1. loss of one H atom from adsorbed AlH2 to the surface, forming AlH* and H*, on Al-terminated NiAl(100): r2SCAN+rVV10//rev-vdW-DF2 (remark: this method puts whole depositions too far uphill) reaction energy relative to isolated adsorbed species, without coadsorbate interactions -0.25 eV
2. MoSi2(110) surface step CH3CH2CH2CH(a) → CH3CH2CH2C(a) + H(a) (tetragonal phase, Mo/Si-terminated): rev-vdW-DF2 (remark: not checked against measurements) reaction energy relative to isolated adsorbed species, without coadsorbate interactions -0.44 eV
3. the reaction RuF5* + AlH3* → AlH3F* + RuF4* on Al/Ru-terminated RuAl(110): RPBE//rev-vdW-DF2 (remark: this method puts whole depositions too far uphill) reaction energy relative to isolated adsorbed species, without coadsorbate interactions -1.46 eV
4. CH3C(O)2CHC(C)O* dissociation into CH3C(O)2CHCO* and C* on Rh(100): optB88-vdW//rev-vdW-DF2 (remark: not checked against measurements) reaction energy relative to isolated adsorbed species, without coadsorbate interactions -1.00 eV
5. the reaction Ir(EtCp)(chd)* + O* → Ir(chd)* + cyclo[C(CH2CH3)(O)CHCHCHCH]* on Ir(211), chd: 1,3-cyclohexadiene: rev-vdW-DF2 (remark: this method puts whole depositions too far uphill; an adsorbate's ring lies on the surface, and has nearly left its metal) reaction energy relative to isolated adsorbed species, without coadsorbate interactions -0.46 eV
6. Ru(10-10) with 1.1 Cl per nm² on its terrace, etch step *RuO2Cl + *Cl → RuO2Cl2(g) (the Ru is an adatom, and takes Cl from the terrace), 0.92 nm² cell: rev-vdW-DF2//r2SCAN+rVV10 (remark: not checked against measurements; its electronic state is in doubt; r2SCAN+rVV10's magnetism here may be an artefact) ΔE_rxn (to separated products) 7.67 eV, ΔE to the adsorbed final state, prior to desorption 0.40 eV, reaction energy of the product desorption step 7.27 eV, reaction energy to the adsorbed product in its lowest form found 0.33 eV, product desorption energy, starting from its lowest-energy adsorption mode found 7.34 eV
7. SiO2 glass of ordinary density modelled by the bond-switching method, reaction Si-O + HBr → Si-Br + H-O of one molecule with one Si-O bond, at a typical Si–O–Si linkage of 147°, breaking bond 1.6 Å, target Si bonded to 4 O, leaving O to 2 Si: rev-vdW-DF2 on r2SCAN+rVV10 geometries (remark: the same calculation in r2SCAN+rVV10 missed its lab check on reaction energies; the glass is a bond-switching model; the attacked bond doesn't fully break) energy of the product minus that of the free molecule plus the empty glass 1.54 eV
8. reaction CH3C* → CH2C* + H* on Al-terminated D023-ZrAl3(110): rev-vdW-DF2 (remark: not checked against measurements) reaction energy relative to isolated adsorbed species, without coadsorbate interactions -0.02 eV
9. the reaction CCHCHCCO* → CCHCHC* + CO* on Pt(111): r2SCAN+rVV10//rev-vdW-DF2 (remark: not checked against measurements) reaction energy relative to isolated adsorbed species, without coadsorbate interactions -0.96 eV
10. CH3N(CH2)CH2CH(CH3)O* → CH3NCH2CH(CH3)O* + CH2* on the Al/Cu-terminated θ-CuAl2(101) surface: rev-vdW-DF2 (remark: not checked against measurements; the surface itself rearranges) reaction energy relative to isolated adsorbed species, without coadsorbate interactions -0.29 eV
11. the reaction AlH2I* → AlHI* + H* on Al-terminated Ni2Al3(10-11): r2SCAN+rVV10//rev-vdW-DF2 (remark: this method puts whole depositions too far uphill) reaction energy relative to isolated adsorbed species, without coadsorbate interactions 0.03 eV
12. clean Ge(001)-(2×1) apart from the reaction site, reaction F* + H* → HF(g) (recombinative desorption) at facing atoms of two dimer rows (Ge-F and Ge-H), surface cell area 2.56 nm²: HSE06-D3(BJ)//r2SCAN+rVV10 (remark: not checked against measurements) reaction energy with products at infinite separation 1.08 eV, energy change of reaction up to the adsorbed products 0.77 eV, E_des (product) 0.30 eV